TiO2 (amorphous), reaction Ti-O + CH3OH → Ti-OCH3 + H-O of one molecule with one Ti-O bond, at one 1.95 Å bond picked as typical, with the attacked Ti bonded to 6 O, and the leaving O to 3 Ti at angles of 107° and 135° to the bond, at the transition state; r²SCAN+rVV10 (remark: a learned potential made the glass; other bonds change too; the attacked bond doesn't fully break; a higher saddle may lie on the way); Bader atomic charge Q of the attacked titanium centre: 2.26 e; AIM charge on the departing oxygen atom: -1.27 e; Bader charge of the oxygen from the molecule: -1.23 e; Bader charge on the transferred H atom: 0.63 e
TiSi2O6 (amorphous), reaction Ti-O + NH3 → Ti-NH2 + H-O of one molecule with one Ti-O bond, at one 1.79 Å bond picked as typical, with the attacked Ti bonded to 4 O, and the leaving O to 1 Si and 1 Ti at an angle of 129° to the bond, before the molecule comes; r²SCAN+rVV10 (remark: a learned potential made the glass); Bader atomic charge Q of the attacked titanium centre: 2.29 e; AIM charge on the departing oxygen atom: -1.36 e